First-principles data

| Crystal | Symmetry | Method | Result |
|---|---|---|---|
| weberite-type Na2NiInF7 | Pnma | r2SCAN+U | volume 12.7 Å³ per atom |
| monoclinic NaTlNpCl5 | C2/c | r2SCAN+rVV10 | magnetisation 0.19 T |